Simulation summary

DFT (PBEsol) predicts that IrNiCu9Al [P3m1, #156] has a formation energy of 0.0 eV/atom.
DFT (PBEsol) gives CrNi2Al [Fm-3m] a formation energy of -0.2 eV/atom.
revTPSS gives Ti2Ag3 [I4/mmm, #139] (remark: doubtful: it includes the strain energy of another functional's geometry) a formation energy of 0.1 eV/atom.
hybrid DFT (HSE06) gives ZnRhH6 [R-3, #148] (remark: doubtful: it includes the strain energy of another functional's geometry) a formation energy of 0.3 eV/atom.